crystal  symmetry  case  theory  computed energy band gap [eV]
monoclinic scandium dioxide  C2/m  under uniaxial strain of +3% in the [100] direction  HSE06  5.22